Calculated properties

bare TiN(100) surface, reaction WOCl4 → WOCl3* + Cl*, in-plane cell area 1.16 nm², pressure of the gas 10 Pa
functional: transition-state theory on r2SCAN+rVV10
remark: this method missed its lab check on sticking probabilities
Arrhenius activation energy of the reaction from the adsorbed state (250 °C): 0.72 eV
log10 of the prefactor of the reaction from the adsorbed state in s⁻¹ (250 °C): 12.8
log10 of the rate constant of the reaction from the adsorbed state in s⁻¹ (250 °C): 5.9
log10 of the reverse rate constant in s⁻¹ (250 °C): 5.0
log10 of the forward rate per site in s⁻¹, ignoring the reverse reaction (250 °C): 4.1

amorphous Si₃N₄ film surface with NH₂ and NH site densities of 4.3 and 4.3 nm⁻², respectively, reaction Mo(CO)6 → Mo(CO)5* + CO at a full inhibitor layer of methanesulfonic acid (bound by MeSO3H + NH2* → CH3SO3* + NH3; 3.4 per nm²), less one molecule per cell,, in-plane cell area 1.16 nm², pressure of the gas 10 Pa
functional: transition-state theory on rev-vdW-DF2//r2SCAN+rVV10
remark: not checked against measurements; its edge-sharing tetrahedra may be unusually reactive; one patch of a glass that a learned potential made; the slab has a lower form; with estimated vibrations
Arrhenius activation energy of the reaction from the adsorbed state (250 °C): 1.57 eV
log10 of the rate constant of the reaction from the adsorbed state in s⁻¹ (250 °C): -3.1
log10 of the reverse rate constant in s⁻¹ (250 °C): 7.6
log10 of the reaction probability per collision (250 °C): -15.0

dehydrated a-SiO₂ (1.4 free OH nm⁻², strained and exposed Si), reaction HfCp(NMe2)3 → Hf(C5H5)(NMe2)2* + NMe2* (opening one of the surface's Si-O bonds; HfCp(NMe2)3 = (cyclopentadienyl)tris(dimethylamido)hafnium), in-plane cell area 1.45 nm², pressure of the gas 10 Pa
functional: transition-state theory on r2SCAN+rVV10
remark: this method missed its lab check on sticking probabilities; a lower path may exist; an unconfirmed saddle; one patch of a glass that a learned potential made; the adsorbed molecule has a nearly broken bond; the slab has a lower form; with estimated vibrations
Arrhenius activation energy of the reaction from the adsorbed state (250 °C): 1.24 eV
log10 of the prefactor of the reaction from the adsorbed state in s⁻¹ (250 °C): 16.7
log10 of the rate constant of the reaction from the adsorbed state in s⁻¹ (250 °C): 4.7

amorphous Al₂O₃ with 7.2×10¹⁴ OH/cm², reaction O-H* + EtI → O-C2H5* + HI (EtI = iodoethane), in-plane cell area 1.11 nm², pressure of the gas 10 Pa
functional: transition-state theory on ωB97M-V//r2SCAN+rVV10
remark: r2SCAN+rVV10 missed its lab check on sticking probabilities; one patch of a glass that a learned potential made; other bonds change too; the slab has a lower form
Arrhenius activation energy of the reaction from the adsorbed state (250 °C): 0.87 eV
log10 of the rate constant of the reaction from the adsorbed state in s⁻¹ (250 °C): 3.6
log10 of the reverse rate constant in s⁻¹ (250 °C): 11.1
log10 of the reaction probability per collision (250 °C): -7.1

a-WO₃ with 4.1 OH/nm² (W native oxide model), reaction C4H9S* + H2O → BuSH + OH* at a full inhibitor layer of butanethiol (bound by BuSH + OH* → C4H9S* + H2O; 4.1 per nm²), in-plane cell area 1.46 nm², pressure of the gas 10 Pa
functional: transition-state theory on optB88-vdW//r2SCAN+rVV10
remark: r2SCAN+rVV10 missed its lab check on layers' densities and losses; an approximate top, which may be no true saddle; one patch of a glass that a learned potential made; with estimated vibrations
Arrhenius activation energy of the reaction from the adsorbed state (250 °C): 1.51 eV
log10 of the rate constant of the reaction from the adsorbed state in s⁻¹ (250 °C): -1.0
log10 of the reverse rate constant in s⁻¹ (250 °C): -2.5
log10 of the reaction probability per collision (250 °C): -11.5

amorphous HfO2 with 6.7 OH per nm², reaction O-H* + HfI4 → O-HfI3* + HI, 1.19 nm² cell, gas at 10 Pa
functional: transition-state theory on optB88-vdW//r2SCAN+rVV10
remark: r2SCAN+rVV10 missed its lab check on sticking probabilities; one patch of a glass that a learned potential made; with estimated vibrations
Arrhenius activation energy of the reaction from the adsorbed state (250 °C): 0.55 eV
log10 of the rate constant of the reaction from the adsorbed state in s⁻¹ (250 °C): 7.2
log10 of the reverse rate constant in s⁻¹ (250 °C): 9.4
log10 of the reaction probability per collision (250 °C): 0.0

clean tungsten (110) surface, reaction Hf(NMe2)4 → C8H23HfN4* + H* (by C-H scission; Hf(NMe2)4 = tetrakis(dimethylamido)hafnium) at a full inhibitor layer of 1-hexyne (bound by BuCCH → C6H9* + ½ H2; 5.4 per nm²), less one molecule per cell,, in-plane cell area 1.48 nm², pressure of the gas 10 Pa
functional: transition-state theory on rev-vdW-DF2//r2SCAN+rVV10
remark: not checked against measurements; with estimated vibrations
Arrhenius activation energy of the reaction from the adsorbed state (250 °C): 1.64 eV
log10 of the rate constant of the reaction from the adsorbed state in s⁻¹ (250 °C): -7.2
log10 of the reaction probability per collision (250 °C): -22.9

bare Cu(111), reaction SiMe(NMe2)3 → C7H20N3Si* + H* (by C-H scission; SiMe(NMe2)3 = tris(dimethylamino)(methyl)silane), 0.88 nm² cell, gas at 10 Pa
functional: transition-state theory on r2SCAN+rVV10
remark: this method missed its lab check on sticking probabilities
Arrhenius activation energy of the reaction from the adsorbed state (250 °C): 0.77 eV
log10 of the prefactor of the reaction from the adsorbed state in s⁻¹ (250 °C): 14.6
log10 of the rate constant of the reaction from the adsorbed state in s⁻¹ (250 °C): 7.2
log10 of the reverse rate constant in s⁻¹ (250 °C): 8.2
log10 of the reaction probability per collision (250 °C): -4.4

clean ruthenium (0001) surface, reaction SiMe2(tBu)(NMe2) → C8H20NSi* + H* (by C-H scission; SiMe2(tBu)(NMe2) = (tert-butyl)(dimethylamino)dimethylsilane), in-plane cell area 1.01 nm², pressure of the gas 10 Pa
functional: transition-state theory on rev-vdW-DF2//r2SCAN+rVV10
remark: this method missed its lab check on sticking probabilities
Arrhenius activation energy of the reaction from the adsorbed state (250 °C): 0.25 eV
log10 of the rate constant of the reaction from the adsorbed state in s⁻¹ (250 °C): 10.1
log10 of the reverse rate constant in s⁻¹ (250 °C): 2.2
log10 of the reaction probability per collision (250 °C): -0.7

amorphous Ta₂O₅ with 4.7×10¹⁴ OH/cm², reaction O-H* + HfCl4 → O-HfCl3* + HCl at a full inhibitor layer of ethanol (bound by EtOH + OH* → C2H5O* + H2O; 4.7 per nm²), less one molecule per cell,, in-plane cell area 1.27 nm², pressure of the gas 10 Pa
functional: transition-state theory on r2SCAN+rVV10
remark: not checked against measurements; one patch of a glass that a learned potential made; the slab has a lower form; with estimated vibrations
Arrhenius activation energy of the reaction from the adsorbed state (250 °C): 0.30 eV
log10 of the prefactor of the reaction from the adsorbed state in s⁻¹ (250 °C): 13.1
log10 of the rate constant of the reaction from the adsorbed state in s⁻¹ (250 °C): 10.3
log10 of the reverse rate constant in s⁻¹ (250 °C): 8.3
log10 of the reaction probability per collision (250 °C): 0.0

AlN(0001) with 3/4 ML NH₂ and 1/4 ML NH₃ on the top-layer Al atoms, reaction N-H* + MoF6 → N-MoF5* + HF, in-plane cell area 1.00 nm², pressure of the gas 10 Pa
functional: transition-state theory on rev-vdW-DF2//r2SCAN+rVV10
remark: this method missed its lab check on sticking probabilities; a lower path may exist; a proton moves first, over the path's highest saddle; includes a surface proton's move; other bonds change too; the polar slab has an unscreened field
Arrhenius activation energy of the reaction from the adsorbed state (250 °C): 0.38 eV
log10 of the rate constant of the reaction from the adsorbed state in s⁻¹ (250 °C): 9.7

OH-covered Cu₂O(100) (5.6 bridging OH per nm²), a model for native Cu oxide, reaction O-H* + Hf(NMe2)4 → O-Hf(NMe2)3* + HNMe2 (Hf(NMe2)4 = tetrakis(dimethylamido)hafnium) at a full inhibitor layer of 3-hexyne (bound by hexyne + H* → C6H11*; 2.8 per nm²), less one molecule per cell,, in-plane cell area 1.43 nm², pressure of the gas 10 Pa
functional: transition-state theory on HSE06-D3(BJ)//r2SCAN+rVV10
remark: not checked against measurements; with estimated vibrations
Arrhenius activation energy of the reaction from the adsorbed state (250 °C): 0.64 eV
log10 of the rate constant of the reaction from the adsorbed state in s⁻¹ (250 °C): 2.5
log10 of the reverse rate constant in s⁻¹ (250 °C): 3.3
log10 of the reaction probability per collision (250 °C): -9.1